Computed values

hexagonal TaNiGa intermetallic (space group P-62m), -1% biaxial strain in the (0001) plane
functional: PBEsol
computed band gap: 0.00 eV

InGa2AlAs4 (space group Pm), -0.75% uniaxial strain along [100]
functional: LDA
remark: doubtful: the gap is so narrow that the bands may be crossed or inverted
computed smallest direct gap: 0.095 eV